DFT results

Cd$_{2}$SrK$_{2}$Te$_{4}$ (C2/m), (010)-plane biaxial strain: -0.8%
functional: DFT (PBEsol)
cell volume per atom: 34.8 A^3/atom